Simulation summary

monoclinic ordered CdTe₀.₂₅Se₀.₅S₀.₂₅ (Cm) by SevenNet-l3i5 (machine-learned potential) -> bulk modulus 44 GPa
tetragonal ZnCd₃Mg₂Te₆ (P4̄m2), neutral V(Mg), simulation box of 24 atoms by DD-RSH-CAM (remark: doubtful: the moment doesn't fit the electron count, so bands are partly filled on this k-mesh) -> calculated maximum bandgap in the neighbourhood of the Fermi energy 1.591 eV, calculated E_LUMO − E_HOMO 0.000 eV, net spin magnetic moment per cell 1.25 μB, max. atomic spin moment ms 0.223 μB